Computed values

Within rVV10, In3GaTe2SeS (space group Cm) (+6.75% [001]/[010] shear strain) is found to have an energy relative to the unstrained structure of 9.027 meV per atom and a shear component of the stress tensor of 1.318 GPa.
the indium gallium aluminum phosphide InGaAl2P4 (space group Cm) ((001) biaxial strain, ε∥ = -4.5%, ε⊥ = 0) was studied in MS1, where its energy relative to the unstrained structure equals 59.79 meV per atom and its average of the two in-plane principal stresses (tension taken as positive) equals -10.58 GPa.
Zn3S2Se (space group I-4m2) ((100) biaxial strain, ε∥ = -1.5%, ε⊥ = 0) was studied in DFT-r2SCAN, where its energy relative to the unstrained structure equals 5.444 meV per atom and its average of the two in-plane principal stresses (tension taken as positive) equals -2.725 GPa.
Within DFT-r2SCAN, InAl4As2Sb3 (space group Cm) (-1% [010] uniaxial strain) is found to have an energy relative to the unstrained structure of 0.776 meV per atom and a longitudinal stress in uniaxial tension (+) or compression (−) of -0.907 GPa.
Within BKS (force field), stishovite (SiO2) (-1% [100] uniaxial strain) is found to have an energy relative to the unstrained structure of 1.241 meV per atom and a longitudinal stress in uniaxial tension (+) or compression (−) of -5.207 GPa.
Within DFT-PBEsol, HfSiO4 (space group I4_1/amd) (-2% [110] uniaxial strain) is found to have an energy relative to the unstrained structure of 2.165 meV per atom and a longitudinal stress in uniaxial tension (+) or compression (−) of -3.188 GPa.
the actinium rhodium hydride AcRhH6 (space group R-3m) (-3% biaxial strain parallel to (0001)) was studied in r2SCAN+D3(BJ)-ATM+SOC, where its energy relative to the unstrained structure equals 8.717 meV per atom and its average of the two in-plane principal stresses (tension taken as positive) equals -4.809 GPa.
the zinc silicide Zn2Si (space group Fm-3m) (+1% biaxial strain parallel to (001)) was studied in PET-MAD-S 1.6 (machine-learned potential), where its energy relative to the unstrained structure equals 0.752 meV per atom and its average of the two in-plane principal stresses (tension taken as positive) equals 0.758 GPa.